{"formula": "Co-Ni-Cu compound Co10NiCu", "sg": "P3m1", "xc": "r2SCAN", "net spin moment [Bohr magnetons per atom]": 1.53}
{"formula": "YLuO3", "sg": "P63/mmc", "case": "-3.6% uniaxial strain along [0001]", "xc": "PBEsol", "unit-cell edge length a [Å]": 3.669, "c lattice constant [Å]": 12.16, "density ρ [g/cm3]": 7.309, "average nearest-neighbor distance ⟨dNN⟩ [Å]": 2.160, "minimum distance from Lu to its nearest neighbors [Å]": 2.118, "maximum first-shell bond length around lutetium [Å]": 2.130}
{"formula": "Cu2MnPbS4", "sg": "I-42m", "xc": "MS2", "DOS within ~0.2 eV of EF [states/eV per atom]": 0.425, "spin polarization around the Fermi energy [%]": 46.03, "maximum local spin moment [μB]": 3.747}
{"formula": "Y-Fe-Al compound Y2FeAl3", "sg": "R-3m", "xc": "PBE", "DOS within ~0.2 eV of EF [states/eV per atom]": 0.850, "spin polarization around the Fermi energy [%]": -25.30, "maximum local spin moment [μB]": 2.211}
{"formula": "cadmium zinc telluride (CdZn4Te5)", "sg": "I-4m2", "case": "at 4 GPa", "xc": "PBE+D4", "calculated energy band gap [eV]": 1.47}
{"formula": "samarium iron gallium carbide (Sm2Fe15Ga2C3)", "sg": "R-3m", "xc": "PBE", "enthalpy of formation [eV atom⁻¹]": -0.11}
{"formula": "cubic calcium hafnate", "case": "at 12 GPa", "xc": "GW (G0W0 from LDA)", "calculated energy band gap [eV]": 5.98}
{"formula": "RbNaH2O2", "sg": "Pm", "case": "+2% biaxial strain in the (001) plane", "xc": "PBE", "remark": "without LO-TO splitting", "highest phonon wavenumber at q = 0 (without LO–TO splitting) [cm^-1]": 3732}